* ordered Hf0.5Zr0.5O2 [No. 7], H_i–La_Hf complex, polar orthorhombic phase, Hf and Zr in alternate (001) planes, charge -1, spin 1/2, about C1 symmetry, nucleus: Zr with 7 O at 2.03 to 2.30 Å, 3.53 Å from the atom with the most spin: DFT-HSE06 (remark: hardly checked against measurements for such a metal; this charge is never the stable one; much of the isotropic part may be the PAW potential's error; the isotropic part is numerically unsure by about 3 MHz; the orbital term is left out, and may be large; the isotropic part lacks core polarization) isotropic ⁹¹Zr hyperfine coupling a -11.6 MHz